DFT results

LAK on r2SCAN geometries predicts that an O atom (bonded to 1 In and 3 Zn; 3.24 Å from the defect) at an O vacancy (charge +2; the missing O was bonded to 1 In, 1 Ga and 1 Zn; nearest metals Zn at 2.3 Å, Zn at 2.8 Å, Ga at 3.0 Å, Ga at 3.0 Å and In at 3.2 Å) in amorphous InGaZnO4 quenched at 3 K/ps (remark: such values missed their lab check; a learned potential made the glass) has a ¹⁷O NMR quadrupolar coupling parameter C_Q of -1.96 MHz.
LAK on r2SCAN geometries predicts that an O atom (bonded to 3 In and 1 Ga; to 2 In and 1 Ga without the defect; 3.55 Å from the defect) at interstitial H (charge +1; as a hydroxyl; nearest metals In at 2.5 Å, In at 2.7 Å, In at 2.7 Å, In at 2.9 Å and In at 3.2 Å) in amorphous In-Ga-O with In:Ga = 3:1 (remark: such values missed their lab check; a learned potential made the glass) has a ¹⁷O NMR quadrupolar coupling parameter C_Q of 4.26 MHz.
r2SCAN meta-GGA gives an O atom (bonded to 3 Zn; 3.57 Å from the defect) at an O vacancy (charge 0; the missing O was bonded to 2 In and 1 Zn; nearest metals In at 1.7 Å, Zn at 1.7 Å, In at 1.8 Å, Zn at 3.4 Å and Zn at 3.5 Å) in amorphous In-Zn-O with In:Zn = 1:1 (remark: such values missed their lab check; a learned potential made the glass) a ¹⁷O NMR quadrupolar coupling parameter C_Q of 4.00 MHz and an electric-field-gradient (EFG) asymmetry η of 0.62.
r2SCAN meta-GGA predicts that an O atom (bonded to 1 In and 3 Zn at 1.94 to 2.08 Å) in amorphous 3:1:2 indium-gallium-zinc oxide (pristine structure from quench run 2) (remark: such values missed their lab check; a learned potential made the glass) has a ¹⁷O NMR quadrupolar coupling parameter C_Q of 2.98 MHz and an electric-field-gradient (EFG) asymmetry η of 0.89.
LAK on r2SCAN geometries gives an O atom (bonded to 3 In and 1 Zn; 3.84 Å from the defect) at interstitial H (charge -1; as a hydroxyl; nearest metals Zn at 2.5 Å, In at 2.6 Å, In at 2.8 Å, In at 2.9 Å and In at 2.9 Å) in amorphous In-Zn-O with In:Zn = 5:1 (remark: such values missed their lab check; a learned potential made the glass; it may ionize in a larger cell; metals trap two of the electrons, and in HSE06 such forms are almost never as stable as charge +1; includes a lasting rearrangement of the glass) a ¹⁷O NMR quadrupolar coupling parameter C_Q of -1.70 MHz.
HSE06 on r2SCAN geometries predicts that an O atom (bonded to 2 Ga and 1 Zn; 2.74 Å from the defect) at interstitial H (charge -1; as H on metal; nearest metals In at 1.8 Å, Zn at 2.0 Å, In at 2.8 Å, Ga at 2.9 Å and Zn at 3.2 Å) in amorphous 1:3:2 indium-gallium-zinc oxide (remark: such values missed their lab check; a learned potential made the glass; usually not the lowest form at this charge) has a ¹⁷O NMR quadrupolar coupling parameter C_Q of -5.22 MHz.
r2SCAN with semicore states predicts that an O atom (bonded to 2 In and 2 Zn at 1.90 to 2.21 Å) in amorphous 2:1:1 indium-gallium-zinc oxide (pristine structure from quench run 5) (remark: such values missed their lab check; a learned potential made the glass) has a ¹⁷O NMR quadrupolar coupling parameter C_Q of -1.01 MHz.
HSE06 on r2SCAN geometries gives an O atom (bonded to 3 Ga; 2.80 Å from the defect) at an O vacancy holding two H (charge +2; as one H on metal and a hydroxyl; the missing O was bonded to 3 Ga; nearest metals Ga at 1.8 Å, Ga at 1.9 Å, Ga at 2.4 Å, Ga at 3.1 Å and Ga at 3.5 Å) in amorphous Ga2O3 (a-Ga2O3) (remark: such values missed their lab check; a learned potential made the glass) a ¹⁷O NMR quadrupolar coupling parameter C_Q of 5.13 MHz.
r2SCAN meta-GGA predicts that an O atom (neighbours Ga at 1.80 Å (which has 4 O), Ga at 1.86 Å (4 O), Zn at 1.96 Å (4 O); 3.42 Å from the defect) at interstitial H (charge -1; as H on metal; nearest metals Zn at 1.7 Å, Zn at 1.8 Å, Ga at 2.2 Å, Zn at 2.9 Å and Zn at 3.1 Å) in amorphous 1:1:2 indium-gallium-zinc oxide (remark: such values missed their lab check; a learned potential made the glass; usually not the lowest form at this charge; includes a lasting rearrangement of the glass) has a ¹⁷O NMR quadrupolar coupling parameter C_Q of 4.34 MHz and an electric-field-gradient (EFG) asymmetry η of 0.87.
HSE06 on r2SCAN geometries gives an O atom (bonded to 2 Ga and 2 Zn; 3.43 Å from the defect) at interstitial H (charge -1; as H on metal; nearest metals Ga at 1.6 Å, Zn at 1.7 Å, Ga at 2.5 Å, Ga at 3.0 Å and In at 3.0 Å) in amorphous 2:3:1 indium-gallium-zinc oxide (remark: such values missed their lab check; a learned potential made the glass; usually not the lowest form at this charge; includes a lasting rearrangement of the glass) a ¹⁷O NMR quadrupolar coupling parameter C_Q of -1.93 MHz.
LAK on r2SCAN geometries gives an O atom (bonded to 1 In and 3 Zn; 3.74 Å from the defect) at interstitial H (charge -1; as H on metal; nearest metals In at 1.8 Å, Ga at 2.3 Å, Ga at 2.7 Å, Zn at 2.8 Å and Zn at 3.0 Å) in amorphous 4:2:3 indium-gallium-zinc oxide (remark: such values missed their lab check; a learned potential made the glass; usually not the lowest form at this charge) a ¹⁷O NMR quadrupolar coupling parameter C_Q of 1.80 MHz.
r2SCAN with semicore states gives an O atom (bonded to 1 In, 1 Ga and 2 Zn at 1.87 to 2.23 Å) in amorphous 2:1:2 indium-gallium-zinc oxide (pristine structure from quench run 4) (remark: such values missed their lab check; a learned potential made the glass; the sign means little, as η is near 1) a ¹⁷O NMR quadrupolar coupling parameter C_Q of -1.45 MHz.
LAK on r2SCAN geometries gives an O atom (bonded to 1 In and 2 Ga; 3.90 Å from the defect) at interstitial H (charge -1; as H on metal; nearest metals Ga at 1.8 Å, In at 2.0 Å, Zn at 2.4 Å, In at 2.5 Å and Ga at 2.8 Å) in amorphous 3:2:1 indium-gallium-zinc oxide (remark: such values missed their lab check; a learned potential made the glass; usually not the lowest form at this charge; includes a lasting rearrangement of the glass) a ¹⁷O NMR quadrupolar coupling parameter C_Q of 3.27 MHz.
HSE06 on r2SCAN geometries gives an O atom (bonded to 2 In and 1 Ga; to 2 In and 2 Ga without the defect; 2.46 Å from the defect) at an O vacancy (charge +2; the missing O was bonded to 1 In and 2 Ga; nearest metals Ga at 1.7 Å, Ga at 2.1 Å, In at 2.8 Å, Zn at 3.0 Å and Ga at 3.4 Å) in amorphous 1:4:1 indium-gallium-zinc oxide (remark: such values missed their lab check; a learned potential made the glass) a ¹⁷O NMR quadrupolar coupling parameter C_Q of 4.35 MHz.
r2SCAN meta-GGA predicts that an O atom (bonded to 1 In and 3 Zn; 3.79 Å from the defect) at an O vacancy holding two H (charge 0; as two H on metals; the missing O was bonded to 1 In and 3 Zn; nearest metals Zn at 2.0 Å, Zn at 2.1 Å, In at 2.4 Å, Zn at 2.6 Å and Zn at 2.6 Å) in amorphous In-Zn-O with In:Zn = 1:5 (remark: such values missed their lab check; a learned potential made the glass) has a ¹⁷O NMR quadrupolar coupling parameter C_Q of -2.44 MHz and an electric-field-gradient (EFG) asymmetry η of 0.49.
r2SCAN with semicore states predicts that an O atom (bonded to 4 In at 2.17 to 2.38 Å) in amorphous In2O3 (a-In2O3) (pristine structure from quench run 3) (remark: such values missed their lab check; a learned potential made the glass) has a ¹⁷O NMR quadrupolar coupling parameter C_Q of 2.29 MHz.
r2SCAN with semicore states gives an O atom (bonded to 2 In, 1 Ga and 1 Zn at 1.90 to 2.47 Å) in amorphous 1:2:1 indium-gallium-zinc oxide (pristine structure from quench run 3) (remark: such values missed their lab check; a learned potential made the glass) a ¹⁷O NMR quadrupolar coupling parameter C_Q of 2.37 MHz.
HSE06 on r2SCAN geometries predicts that an O atom (bonded to 3 Ga at 1.81 to 1.98 Å) (the lower in coupling of 2 such) in amorphous In-Ga-O with In:Ga = 1:5 (pristine structure from quench run 2) (remark: such values missed their lab check; a learned potential made the glass; the sign means little, as η is near 1) has a ¹⁷O NMR quadrupolar coupling parameter C_Q of -3.96 MHz.
LAK on r2SCAN geometries predicts that an O atom (neighbours Zn at 1.83 Å (which has 3 O), Zn at 1.89 Å (5 O), Zn at 1.94 Å (4 O); 3.22 Å from the defect) at an O vacancy (charge +2; the missing O was bonded to 4 Zn; nearest metals Zn at 2.3 Å, Zn at 2.7 Å, Zn at 2.8 Å, Zn at 3.4 Å and Zn at 3.7 Å) in amorphous Ga-Zn-O with Ga:Zn = 1:5 (remark: such values missed their lab check; a learned potential made the glass) has a ¹⁷O NMR quadrupolar coupling parameter C_Q of 3.23 MHz and an electric-field-gradient (EFG) asymmetry η of 0.64.
LAK on r2SCAN geometries gives an O atom (bonded to 4 In at 2.10 to 2.41 Å) in amorphous In-Ga-Zn oxide (In:Ga:Zn = 10:1:1) (defect-free, quenched sample 1) (remark: such values missed their lab check; a learned potential made the glass) a ¹⁷O NMR quadrupolar coupling parameter C_Q of 2.28 MHz.
LAK on r2SCAN geometries gives an O atom (bonded to 1 Ga and 3 Zn; 3.61 Å from the defect) at interstitial H (charge -1; as a hydroxyl; nearest metals Ga at 2.2 Å, Ga at 2.4 Å, Zn at 2.4 Å, Zn at 2.6 Å and Zn at 2.7 Å) in amorphous Ga-Zn-O with Ga:Zn = 1:1 (remark: such values missed their lab check; a learned potential made the glass; metals trap two of the electrons, and in HSE06 such forms are almost never as stable as charge +1; includes a lasting rearrangement of the glass) a ¹⁷O NMR quadrupolar coupling parameter C_Q of -2.48 MHz.
LAK on r2SCAN geometries predicts that an O atom (bonded to 2 In and 2 Zn; 3.19 Å from the defect) at an O vacancy (charge +2; the missing O was bonded to 2 In and 2 Zn; nearest metals In at 2.2 Å, Zn at 2.3 Å, Zn at 2.4 Å, In at 2.6 Å and Zn at 3.4 Å) in amorphous In-Zn-O with In:Zn = 1:2 (remark: such values missed their lab check; a learned potential made the glass; includes a lasting rearrangement of the glass) has a ¹⁷O NMR quadrupolar coupling parameter C_Q of 1.72 MHz.
r2SCAN meta-GGA predicts that an O atom (bonded to 2 In and 2 Zn; 2.41 Å from the defect) at interstitial H (charge -1; as H on metal; nearest metals Zn at 1.6 Å, Zn at 1.9 Å, Zn at 2.1 Å, Zn at 2.3 Å and Zn at 3.0 Å) in amorphous 2:1:3 indium-gallium-zinc oxide (remark: such values missed their lab check; a learned potential made the glass; usually not the lowest form at this charge; the sign means little, as η is near 1) has a ¹⁷O NMR quadrupolar coupling parameter C_Q of -3.08 MHz and an electric-field-gradient (EFG) asymmetry η of 0.93.
HSE06 on r2SCAN geometries gives an O atom (bonded to 3 In and 1 Ga; 2.87 Å from the defect) at an O vacancy holding one H (charge -1; as H on metal; the missing O was bonded to 3 In and 1 Ga; nearest metals In at 1.6 Å, In at 1.7 Å, In at 2.5 Å, In at 3.3 Å and In at 3.4 Å) in amorphous In-Ga-Zn oxide (In:Ga:Zn = 4:1:1) (remark: such values missed their lab check; a learned potential made the glass; it may ionize in a larger cell; metals trap two of the electrons, and in HSE06 such forms are almost never as stable as charge +1) a ¹⁷O NMR quadrupolar coupling parameter C_Q of -1.93 MHz.